DFT results

crystal, case, theory, remark, result
H-capped Ge(110) with H bonded 1:1 to the top-layer Ge atoms, -, r2SCAN ΔSCF on r2SCAN+rVV10 geometries, a 3p hole stands in for the 3d one, "core-level Ge 3d5/2 binding energy (interior line, about 4 Å deep, from the vacuum level, calibrated to one measured line) 33.66 eV"
Si₀.₅Ge₀.₅(100)-2×1 with 1 ML of H (one on every dimer atom), "surface Ge atom (bonded to H and 2 Ge, and to Al of the adsorbate; 0.2 Å above the adsorbate-free surface's top heavy atom) beside reacted AlEt3 (split into C4H10Al (on Ge) and C2H5 (on Si)), surface concentration Γ = 0.82 nm⁻²", PBEsol ΔSCF on r2SCAN+rVV10 geometries, "its lab check passed, but had no case like this; one random arrangement of the alloy; a 3p hole stands in for the 3d one; other products may be lower", "core-level Ge 3d5/2 binding energy (from the vacuum level of the adsorbate-free surface, calibrated to one measured line) 33.56 eV; core-level Ge 3d5/2 binding-energy shift (relative to the substrate's own line) -0.13 eV"